Computed values

r2SCAN+rVV10 gives MoGe3P5 [P4/nmm] an atomic volume of 16.4 Å^3/atom.
r²SCAN predicts that CsAg [Fm-3m] has a magnetization M of 0.00 μ_B/atom.